DFT results

Formula & Symmetry & System & Functional & Remark & Planar fault energy [mJ/m²] \\
\hline
hexagonal silicon carbide & P6$_3$mc & stacking fault with Zhdanov notation (2,3) on (0001), 6H polytype, Zhdanov notation read towards the Si face & r²SCAN & not checked against measurements & 1.6 \\
GaP & P63mc & extrinsic stacking fault on (0001) & LDA on r2SCAN geometries & not checked against measurements & -71.8 \\